Computed values

Compound  Space group  Method  Maximum sphere-projected spin moment [Bohr magnetons]  ΔE (lowest non-altermagnetic order minus lowest altermagnetic order) [meV per magnetic atom]
LaMn2Al2C  P4/mmm  r²SCAN  2.76  -152